## amorphous In-Zn-O with In:Zn = 1:2, O atom (bonded to 3 Zn; 3.07 Å from the defect) at interstitial H (charge -1; as a hydroxyl; nearest metals Zn at 2.5 Å, Zn at 2.5 Å, Zn at 2.7 Å, In at 2.9 Å and Zn at 3.1 Å)
r²SCAN results
remark: such values missed their lab check; a learned potential made the glass; it may ionize in a larger cell; metals trap two of the electrons, and in HSE06 such forms are almost never as stable as charge +1; includes a lasting rearrangement of the glass
¹⁷O quadrupolar coupling constant C_Q: 4.19 MHz
η (EFG): 0.36

## amorphous phase of In-Ga-Zn-O with 2:1:1 cation stoichiometry, O atom (bonded to 1 In, 1 Ga and 1 Zn; 2.77 Å from the defect) at an O vacancy holding two H (charge 0; as two H on metals; the missing O was bonded to 1 In, 1 Ga and 1 Zn; nearest metals Zn at 1.5 Å, Ga at 2.0 Å, In at 2.2 Å, Ga at 2.8 Å and Zn at 3.7 Å)
LAK on r²SCAN geometries results
remark: such values missed their lab check; a learned potential made the glass
¹⁷O quadrupolar coupling constant C_Q: 3.54 MHz

## amorphous phase of In-Ga-Zn-O with 5:1:6 cation stoichiometry, O atom (bonded to 1 Ga and 3 Zn; 3.88 Å from the defect) at an O vacancy holding one H (charge +1; as H on metal; the missing O was bonded to 1 In, 1 Ga and 2 Zn; nearest metals Ga at 1.8 Å, Zn at 2.0 Å, In at 2.1 Å, Zn at 2.7 Å and Zn at 3.0 Å)
HSE06 on r²SCAN geometries results
remark: such values missed their lab check; a learned potential made the glass
¹⁷O quadrupolar coupling constant C_Q: 4.22 MHz

## low-density a-InGaZnO$_4$ (ρ = 5.53 g/cm³), O atom (bonded to 1 In and 2 Ga; 3.11 Å from the defect) at an O vacancy holding one H (charge -1; as H on metal; the missing O was bonded to 1 In and 2 Ga; nearest metals Ga at 1.6 Å, In at 2.3 Å, Ga at 2.6 Å, Zn at 3.5 Å and Ga at 3.5 Å)
HSE06 on r²SCAN geometries results
remark: such values missed their lab check; a learned potential made the glass; metals trap two of the electrons, and in HSE06 such forms are almost never as stable as charge +1; includes a lasting rearrangement of the glass
¹⁷O quadrupolar coupling constant C_Q: 3.31 MHz